Simulation summary

| Crystal | Symmetry | Theory | Result | experimental value |
|---|---|---|---|---|
| SnRbKCl6 | P3m1 | hybrid DFT (HSE06) | highest zone-centre vibration of the computed cell 309.3 cm⁻¹ | - |
| TaTlF6 | R-3m | TASK | hole mass (harmonic mean over directions) 1.646 m_e | - |
| CsNaS | P-6m2 | hybrid DFT (HSE06) | theoretical smallest direct gap 2.863 eV | - |
| potassium nitrite | Imm2 | DFT-LDA | energy of formation -1.19 eV per atom | KNO2 (rhombic): formation enthalpy -88.39 kcal/mol (298 K) |